According to r2SCAN meta-GGA, a Mo atom (bonded to 2 O at 2.16 to 2.27 Å and 9 Mo at 2.66 to 3.24 Å; bonded to the added O; in the electrode's outer plane) at interstitial O (1.5 Å outside the electrode's outer plane) in a stack of monoclinic HfO₂(010) sandwiched between Mo(110) electrodes (remark: one small model of the interface) has a ground-state net Bader charge on the molybdenum atom of 0.41 e.
At the r2SCAN meta-GGA level, vacancy-assisted molybdenum migration in zirconium carbide (Fm3̄m) (substitutional on the Zr site, paired with V_Zr) shows a Q_Bader(Mo), lowest-energy state of 1.40 e, a Mo magnetic moment in the lowest-energy configuration of 0 μB, a defect relaxation volume in the ground state of -3.0 Å^3 and a nearest molybdenum-carbon separation in the lowest-energy state of 2.00 angstrom.
At the r2SCAN on r2SCAN+rVV10 geometries level, a surface Mo atom (bonded to 10 Mo, and to Cl of the adsorbate; level with the adsorbate-free surface's top heavy atom; one of 6 alike) beside reacted SiMeCl3 (split into CH3Si (on Mo) and 3 × Cl (on Mo)) on bare Mo(110) (coverage 0.89 per nm²) (remark: other products may be lower) shows a net Bader charge of the molybdenum atom in the ground state of 0.12 e, a QTAIM charge of Mo in the presence of the core hole, including the hole's charge of -0.31 e and a difference between the highest and lowest initial-state Mo 3d5/2 shifts of like atoms of 0.08 eV.
At the r2SCAN meta-GGA level, a defect pair of selenium substituting for sulfur and oxygen substituting for sulfur (Se_S–O_S) in 2H-molybdenum disulfide (2H polytype, at the measured lattice, charge 0, atom: Mo with 1 O at 2.06 Å, 4 S at 2.39 to 2.41 Å and 1 Se at 2.52 Å, 2.1 Å from the defect) shows a net Bader charge on Mo in the ground state of 1.35 e and a defect-induced change in the Bader charge on molybdenum of 0.09 e.
At the r2SCAN meta-GGA level, diffusion of interstitial molybdenum in palladium silicide (P6̄2m) shows a Bader charge on Mo at the saddle point of 0.75 e, a transition-state molybdenum magnetic moment of 0.27 μB, a defect relaxation volume in the saddle-point configuration of 26.5 Å^3, a minimum Mo-Si distance at the transition state of 2.39 angstrom and a minimum Mo-Pd distance at the transition state of 2.43 angstrom.
At the r2SCAN meta-GGA level, an interstitial molybdenum atom (Moᵢ) in tantalum nitride Ta₄N₅ (I4/m) shows a partial charge on molybdenum from Bader analysis of 1.21 e, a μ(Mo) of 0.64 μB, a relaxation volume of 6.0 Å^3 and a shortest Mo-N interatomic distance of 2.21 angstrom.
According to r2SCAN on r2SCAN+rVV10 geometries, a Mo atom (in Cl4Mo; bonded to 4 Cl, and to O and 2 Ir of the surface) of reacted MoCl5 (split into Cl4Mo (on Ir and O) and Cl (on Ir)) on (2×2)-O_fcc/Ir(111) at θ_O = 0.25 (coverage 0.98 × 10¹⁴ cm⁻²) (remark: other products may be lower) has a net Bader charge of the molybdenum atom in the ground state of 1.92 e, a QTAIM charge of Mo in the presence of the core hole, including the hole's charge of 1.46 e and a ΔN_Bader of the adsorbate (core-hole state minus ground state, overestimates charge transfer) of 1.28.
According to r2SCAN meta-GGA, vacancy-assisted molybdenum migration in nickel disilicide (Fm3̄m) (substitutional on the Ni site, paired with V_Ni) has a Bader charge on Mo at the saddle point of 0.17 e, a transition-state molybdenum magnetic moment of 0 μB, a defect relaxation volume in the saddle-point configuration of 7.0 Å^3, a minimum Mo-Si distance at the transition state of 2.41 angstrom and a minimum Mo-Ni distance at the transition state of 2.59 angstrom.
At the r2SCAN meta-GGA level, Mo_i in amorphous TiSi₂O₆ (q = 0, mean over supercells) (remark: a learned potential made the glass; charge or spin leaves the guest in some cells; an electronic state is unsure) shows a Bader atomic charge of Mo at the migration starting point of 1.53 e, a total magnetic moment in the initial state of migration of 0.0 μB, a minimum Mo–neighbour separation at the beginning of the migration path of 2.00 angstrom and an E_strain(IS) of the amorphous host, migration of 4.25 eV.